Simulation summary

We ran r²SCAN+rVV10 on non-polar orthorhombic (Pbcn) HfO2 with Sr on 3.12% of the cation sites and Ta on 6.25% of the cation sites (stress-free, one quasi-random Hf29Ta2SrO64 cell) (remark: not checked against measurements) and found that its relative energy with respect to the ferroelectric Pca2_1 phase is 58.3 meV per formula unit.
We ran r²SCAN+rVV10 on gallium and vanadium co-doped tetragonal-phase HfO₂ (P42/nmc), at 9.38% and 9.38% of cation sites, respectively (no applied stress, one SQS realization with cell contents Hf₂₆Ga₃V₃O₆₄) (remark: this method missed its lab check; the tetragonal cell is distorted, and is tetragonal only on average) and found that its relative energy with respect to the ferroelectric Pca2_1 phase is -29.1 meV per formula unit.
When non-polar orthorhombic (Pbcn) HfO2 with Mg on 3.12% of the cation sites and Nb on 6.25% of the cation sites (stress-free, one quasi-random Hf29Nb2MgO64 cell) is calculated with HSE06 on r²SCAN+rVV10 geometries (remark: not checked against measurements), the relative energy with respect to the ferroelectric Pca2_1 phase is -14.7 meV per formula unit.
When the antipolar Pbca polymorph of ZrO₂ co-substituted with lanthanum (6.25% of metal sites) and scandium (6.25% of metal sites) and compensated by oxygen vacancies (3.12% of oxygen sites) (no applied stress, one SQS realization with cell contents Zr₂₈La₂Sc₂O₆₂) is calculated with r²SCAN+rVV10 (remark: not checked against measurements; a more distorted form of the stress-free polar phase is lower), the relative energy with respect to the ferroelectric Pca2_1 phase is -7.8 meV per formula unit.